DFT results

formula; space group; case; method; remark; result
HfZr₂CN₂; No. 164; (101̄0)-oriented surface, 11.2 Å film; GGA-PBE; -; density of electronic states g(E) within roughly 0.2 eV on either side of the Fermi level 0.323 states/eV per atom
ordered Zr₀.₅Ti₀.₅Se₂; No. 10; -; PBE+D3(BJ); -; density of electronic states g(E) within roughly 0.2 eV on either side of the Fermi level 0.216 states/eV per atom
FeCo4; I4/mmm; (110) surface, 6.9 Å film; revPBE; -; "density of electronic states g(E) within roughly 0.2 eV on either side of the Fermi level 1.075 states/eV per atom; spin polarization ratio near the Fermi energy -74.36 %; largest on-site spin moment 2.986 μB"
ZrTiSi2; -; (100) film, about 10 Å thick (on the ordered crystal's own axes), with Ta for the outermost Zr; r²SCAN; -; density of electronic states g(E) within roughly 0.2 eV on either side of the Fermi level 0.469 states/eV per atom
CoFe; No. 166; (101̄0)-oriented surface, 4.3 Å film; GGA-PBEsol; doubtful; "density of electronic states g(E) within roughly 0.2 eV on either side of the Fermi level 1.143 states/eV per atom; spin polarization ratio near the Fermi energy -65.25 %; largest on-site spin moment 2.801 μB"
CuSnO₂; No. 99; nanosheet, 2 layers; PBE+U; doubtful; density of electronic states g(E) within roughly 0.2 eV on either side of the Fermi level 0.348 states/eV per atom
Fe₂Co₃Ga; No. 123; -; DFT-LDA; -; "density of electronic states g(E) within roughly 0.2 eV on either side of the Fermi level 0.449 states/eV per atom; spin polarization ratio near the Fermi energy -21.89 %; largest on-site spin moment 2.872 μB"
SrPd2BiP; I4mm; (110) surface, 8.9 Å film; r²SCAN; doubtful: the cells may differ in a second way, such as a distortion that only some of them made, so their differences needn't come from the stated change; density of electronic states g(E) within roughly 0.2 eV on either side of the Fermi level 0.347 states/eV per atom
TiTaAl₂; No. 47; (110)-oriented surface, 9.3 Å film; GGA-PBE; -; density of electronic states g(E) within roughly 0.2 eV on either side of the Fermi level 0.899 states/eV per atom
PdTeSe; No. 156; (112̄0)-oriented surface, 7.8 Å film; GGA-PBEsol; -; density of electronic states g(E) within roughly 0.2 eV on either side of the Fermi level 0.543 states/eV per atom
Ag₃Ge; No. 187; (112̄0)-oriented surface, 4.3 Å film; GGA-PBE; doubtful; density of electronic states g(E) within roughly 0.2 eV on either side of the Fermi level 0.299 states/eV per atom
NbP; No. 187; (112̄0)-oriented surface, 6.6 Å film; GGA-PBEsol; -; density of electronic states g(E) within roughly 0.2 eV on either side of the Fermi level 0.638 states/eV per atom
PtCu₄; No. 166; -; r²SCAN; -; density of electronic states g(E) within roughly 0.2 eV on either side of the Fermi level 0.316 states/eV per atom
CuNi3; Pm-3m; (111) surface, 4.0 Å film; r²SCAN; -; "density of electronic states g(E) within roughly 0.2 eV on either side of the Fermi level 0.861 states/eV per atom; spin polarization ratio near the Fermi energy -53.37 %; largest on-site spin moment 0.816 μB"
BaMg2N2; P2/m; (110) surface, 10.7 Å film; r2SCAN+D4; -; density of electronic states g(E) within roughly 0.2 eV on either side of the Fermi level 0.061 states/eV per atom
CrB-type SrSi; Cmcm; (100) surface, 4.8 Å film; PBE+D3; -; density of electronic states g(E) within roughly 0.2 eV on either side of the Fermi level 1.276 states/eV per atom